According to r²SCAN+U, FePO4·2H2O (#14) has a nearest neighbours (H–O) of 0.98 Å, a nearest neighbours (P–O) of 1.54 Å and a nearest neighbours (Fe–O) of 1.97 Å.
At the r²SCAN level, SrMg2Ga (P4/nmm) shows a nearest neighbours (Mg–Ga) of 2.84 Å and a nearest neighbours (Sr–Ga) of 3.31 Å.
At the r²SCAN+rVV10 level, CsAuP (Cmce) shows a nearest neighbours (P–P) of 2.25 Å, a nearest neighbours (Au–P) of 2.38 Å and a nearest neighbours (Cs–P) of 3.47 Å.
At the r²SCAN level, Ta3V2Ru (#123) shows a nearest neighbours (Ta–V) of 2.72 Å and a nearest neighbours (Ta–Ru) of 2.74 Å.
At the r²SCAN level, Y2Pd4AlGe3 (#115) shows a nearest neighbours (Pd–Ge) of 2.43 Å, a nearest neighbours (Pd–Al) of 2.51 Å and a nearest neighbours (Y–Ge) of 3.18 Å.
According to r²SCAN+rVV10, TlTcHBr6 (#1) has a nearest neighbours (H–Br) of 1.63 Å, a nearest neighbours (Tc–Br) of 2.49 Å and a nearest neighbours (Tl–Br) of 3.16 Å.
According to r²SCAN, SrAu2In (#166) has a nearest neighbours (Au–In) of 2.83 Å and a nearest neighbours (Sr–Au) of 3.26 Å.
At the r²SCAN+rVV10 level, C26H32CaN2O14P2 (#2) shows a nearest neighbours (O–H) of 0.97 Å, a nearest neighbours (C–H) of 1.08 Å, a nearest neighbours (C–O) of 1.23 Å, a nearest neighbours (C–N) of 1.34 Å, a nearest neighbours (C–C) of 1.38 Å and a nearest neighbours (P–O) of 1.51 Å.
At the r²SCAN level, YPt2In2 (#129) shows a nearest neighbours (Pt–In) of 2.61 Å and a nearest neighbours (Y–Pt) of 3.12 Å.
According to r²SCAN, LaRhTl (P-62m) has a nearest neighbours (Rh–Tl) of 2.83 Å and a nearest neighbours (La–Rh) of 3.11 Å.
According to r²SCAN+rVV10, Cs2TcICl5 (#107) has a nearest neighbours (Tc–Cl) of 2.37 Å, a nearest neighbours (Tc–I) of 2.72 Å and a nearest neighbours (Cs–Cl) of 3.65 Å.
According to r²SCAN, Sc2NiP2 (#194) has a nearest neighbours (Ni–P) of 2.19 Å and a nearest neighbours (Sc–P) of 2.65 Å.
At the r²SCAN+rVV10 level, C2H6Cd (P21/c) shows a nearest neighbours (C–H) of 1.09 Å and a nearest neighbours (Cd–C) of 2.13 Å.
According to r²SCAN, Ca4Ag2Au5 (#10) has a nearest neighbours (Ag–Ag) of 2.62 Å, a nearest neighbours (Ag–Au) of 2.69 Å, a nearest neighbours (Au–Au) of 2.84 Å and a nearest neighbours (Ca–Au) of 2.97 Å.
At the r²SCAN level, Sc6VBi2 (#189) shows a nearest neighbours (Sc–V) of 2.76 Å and a nearest neighbours (Sc–Bi) of 3.04 Å.
At the r²SCAN level, Y2Pt4CuAl3 (#115) shows a nearest neighbours (Pt–Al) of 2.44 Å, a nearest neighbours (Pt–Cu) of 2.55 Å and a nearest neighbours (Y–Pt) of 3.08 Å.
At the r²SCAN+rVV10 level, NaTl2IrCl6 (Fm-3m) shows a nearest neighbours (Ir–Cl) of 2.34 Å, a nearest neighbours (Na–Cl) of 2.64 Å and a nearest neighbours (Tl–Cl) of 3.53 Å.
At the r²SCAN+rVV10 level, Hg2CdGeF6 (#12) shows a nearest neighbours (Ge–F) of 1.77 Å, a nearest neighbours (Cd–F) of 2.31 Å and a nearest neighbours (Hg–Cd) of 2.72 Å.
At the r²SCAN level, RaLaCuO2(BO3) (#100) shows a nearest neighbours (B–O) of 1.38 Å, a nearest neighbours (Cu–O) of 1.97 Å, a nearest neighbours (La–O) of 2.53 Å and a nearest neighbours (Ra–O) of 2.84 Å.
At the r²SCAN+rVV10 level, Fr2AuAs (#63) shows a nearest neighbours (Au–As) of 2.50 Å and a nearest neighbours (Fr–Au) of 3.70 Å.
According to r²SCAN, Ba5Si2Te (I4/mcm) has a nearest neighbours (Si–Si) of 2.59 Å, a nearest neighbours (Ba–Si) of 3.35 Å and a nearest neighbours (Ba–Te) of 3.71 Å.
According to r²SCAN, Hf3Ga2Al4 (#12) has a nearest neighbours (Ga–Al) of 2.62 Å, a nearest neighbours (Hf–Al) of 2.83 Å and a nearest neighbours (Hf–Ga) of 2.83 Å.
According to r²SCAN, Sr3Au2Zn9 (Immm) has a nearest neighbours (Zn–Zn) of 2.61 Å, a nearest neighbours (Au–Zn) of 2.64 Å and a nearest neighbours (Sr–Zn) of 3.13 Å.
At the r²SCAN level, Li4SeS (P4/mmm) shows a nearest neighbours (Li–S) of 2.50 Å and a nearest neighbours (Li–Se) of 2.56 Å.
According to r²SCAN, HfZrPd (#123) has a nearest neighbours (Hf–Pd) of 2.87 Å and a nearest neighbours (Zr–Pd) of 2.90 Å.
At the r²SCAN level, K4AmF10 (C2/m) shows a nearest neighbours (F–F) of 2.00 Å, a nearest neighbours (Am–F) of 2.17 Å and a nearest neighbours (K–F) of 2.59 Å.
At the r²SCAN level, TiGaAl (#141) shows a nearest neighbours (Ti–Al) of 2.71 Å and a nearest neighbours (Ga–Ga) of 2.72 Å.
At the r²SCAN level, BaIn3Ge2 (#12) shows a nearest neighbours (In–Ge) of 2.75 Å and a nearest neighbours (Ba–Ge) of 3.44 Å.
According to r²SCAN, ScZr2Rh (#71) has a nearest neighbours (Zr–Rh) of 2.72 Å and a nearest neighbours (Sc–Rh) of 2.97 Å.
At the r²SCAN+rVV10 level, NpH2F4 (P2/m) shows a nearest neighbours (H–H) of 0.74 Å and a nearest neighbours (Np–F) of 2.20 Å.
According to r²SCAN, Ca2Au5Sn (#107) has a nearest neighbours (Au–Sn) of 2.73 Å and a nearest neighbours (Ca–Au) of 3.11 Å.
At the r²SCAN level, Ni8Au (#139) shows a nearest neighbours (Ni–Ni) of 2.39 Å and a nearest neighbours (Ni–Au) of 2.58 Å.